At the DFT-r2SCAN level, Ge at the Σ5 (310)[001] symmetric tilt grain boundary in bcc Mo (substituting on the most open Mo site, one solute atom per 0.78 nm²) (remark: this method missed its lab check) shows an E_seg vs. substitutional solute in bulk Mo (E_seg < 0: segregation favored) of -0.38 eV. According to PBE0-D3(BJ)//ωB97X-D3(BJ), the gas-phase dissociative ionization e⁻ + Ru(Me-amd)(CO) → Ru(Me-amd) + CO⁺ + 2 e⁻ (Me-amd: N,N'-dimethylacetamidinato) (remark: not checked against measurements; a ground state's spin is unsure) has a 0 K thermochemical limit for the reaction of 16.78 eV. At the rev-vdW-DF2//r2SCAN+rVV10 level, the reaction [C8H20NSi]* + HfCp(NMe2)3 → NMe2* + [C8H20NSi]Hf(C5H5)(NMe2)2* (HfCp(NMe2)3 = (cyclopentadienyl)tris(dimethylamido)hafnium) at a full inhibitor layer of butyl(dimethylamino)dimethylsilane (bound by SiMe2(nBu)(NMe2) → SiC8H20N* + ½ H2; 2.0 per nm²), less one molecule per cell, on pristine W(110) (surface cell area 1.48 nm²) (remark: not checked against measurements) shows a TS energy relative to separated reactants of 1.53 eV, a reaction barrier from the adsorbed state of 2.34 eV and a reaction energy with the products still adsorbed, referenced to the separated reactants of -0.26 eV. According to B2GP-PLYP-D3(BJ)//ωB97X-D3(BJ), gaseous SO2Cl (name: chlorodioxosulfur) has an adiabatic electron affinity of 4.15 eV. According to optB86b-vdW on r2SCAN geometries, Mo impurity in tantalum (Ta) (space group Im-3m) (remark: the same calculation in r2SCAN missed its lab check on differences between solutes) has an activation energy for vacancy-mediated diffusion at equilibrium, referenced to the most stable site of 4.38 eV. At the DFT-HSE06 level, Pca2₁ HfO2 with In on 12.5% and Ta on 12.5% of the cation sites (unstressed, disorder represented by a single Hf24In4Ta4O64 quasirandom cell) (remark: not checked against measurements) shows a computed energy gap (counting any defect levels) of 5.33 eV. At the PBEsol + Boltzmann transport with a constant mean free path level, ZrNbP (space group Pnma) (r2SCAN structure, axes b < a < c) (remark: the same calculation in r2SCAN missed its lab check) shows a Hall carrier density at 295 K from the absolute value of the average Hall coefficient of 1.52 ×10²² cm⁻³ and a μH(295 K) per nm of mean free path of 2.26 cm2/V·s. According to HSE06-D3//r2SCAN+rVV10, HCl on bare C-type (bixbyite) Y2O3(111) (molecular adsorbate, areal density 0.52 nm⁻²) (remark: not checked against measurements; at best metastable, as a reacted form is lower in r2SCAN+rVV10) has an adsorption energy, defined as E(adsorbate/surface) − E(surface) − E(free adsorbate) of -0.44 eV.